First-principles data

| Compound | Case | Theory | Remark | Result |
|---|---|---|---|---|
| Co substituting for Al at the coincidence interface of Al3Sc(111) with Ti-terminated TiN(111) | one solute atom per 0.87 nm², matched at 1:4 surface cells, rotated by 0°, TiN strained by -3.4% and -3.4% | DFT (PBEsol) | not checked against measurements; an idealized interface, with no sites tried inside the TiN | min E_seg vs. substitutional solute in bulk Al₃Sc (E_seg < 0: segregation favored) 0.30 eV |
| Ru on a Sc site at the Σ3 (112)[11̄0] symmetric tilt grain boundary of L1_2-ordered Al₃Sc | most open Sc substitutional site, solute coverage 1/1.64 nm⁻² | r2SCAN meta-GGA | not checked against measurements | E_seg relative to a substitutional site in bulk Al₃Sc (negative if bound) -0.93 eV |